First-principles data

We ran r²SCAN on YFeIn in C2/m and found that its mean distance from the Fe site to its 9 nearest neighbours is 2.759 Å. We ran GGA-PBEsol on Zr4FePdP2 in Pm and found that its mean distance from the Fe site to its 9 nearest neighbours is 2.624 Å. We ran GGA-PBEsol on CrFe2Te4 in C2/m and found that its mean distance from the Fe site to its 9 nearest neighbours is 2.835 Å.